| Crystal | Case | Theory | Remark | Result |
|---|---|---|---|---|
| Si(110), with one H on each top Si atom | etch step (*Si)(*SiH)2SiH + HBr(g) → (*Si)(*SiH)2SiBr + H2(g) (HBr replacing H), 1.25 nm² cell | HSE06-D3(BJ)//r2SCAN+rVV10 | not checked against measurements; includes a rearrangement after desorption | desorption energy of the gas-phase product -0.70 eV |
| Cl-terminated Si(001)-(2×1) | reaction P(SiH3)3(g) + Cl* → P(SiH3)2* + SiH3Cl(g) (exchange with a surface group; the two bonds swap partners) at a surface Ge atom next to Ge, surface cell area 2.36 nm² | RPBE//r2SCAN+rVV10 | not checked against measurements; includes a rearrangement after desorption | desorption energy of the gaseous product -1.58 eV |
| Ru(0001) with a terrace F coverage of 4.0 nm⁻² | etch step *RuF4 + *F → RuF5(g) (the Ru is an adatom, and takes F from the terrace), surface unit cell of 1.01 nm² | r2SCAN+rVV10 | not checked against measurements; the open-shell product is less sure | product desorption energy 4.70 eV; desorption energy of the gaseous product from its lowest adsorbed form found 4.79 eV |
| SiO2 (amorphous, OH surface density 4.1/nm²) | etch step (*O)SiF3 + COF2(g) → *OCOF + SiF4(g) (COF2 breaking the last Si-O back bond; once the site has reacted with 2 HF), Si center with bond distances of 1.56, 1.57 and 1.57 Å to F and 1.60 Å to O before reaction, 1.60 Å bond cleaved, 1.45 nm² simulation cell | HSE06-D3(BJ)//r2SCAN+rVV10 with a ωB97M-V cluster correction | not checked against measurements; a better way to the gas may need less; one patch of a glass that a learned potential made; one site of one small amorphous model; the surface is metastable, as it has a lower form | desorption energy of the gas-phase product 0.29 eV |
| hydroxylated monoclinic HfO2(001), with 7.6 bridging OH per nm² | etch step *Hf + *OH + HF(g) → *Hf-F + H2O(g) (HF turning OH into H2O), 1.06 nm² cell | RPBE//r2SCAN+rVV10 | not checked against measurements; a better way to the gas may need less | product desorption energy -0.02 eV |
| a-Si3N4 with 4.3 NH2/nm² and 4.3 NH/nm² | etch step (*N)3Si(NH2) + HF(g) + H2O(g) → (*N)2SiF(NH2) + *NH + H2O(g) (HF breaking the Si-N back bond, with H2O as the proton's relay), scission of the 1.79 Å bond at the Si with starting Si-N bonds of 1.73, 1.73, 1.79 and 1.79 Å, in-plane cell area 1.16 nm² | r2SCAN+rVV10 | not checked against measurements; a better way to the gas may need less; its edge-sharing tetrahedra may be unusually reactive; one patch of a glass that a learned potential made; one site of one small amorphous model; the surface is metastable, as it has a lower form | desorption energy of the gas-phase product 0.57 eV |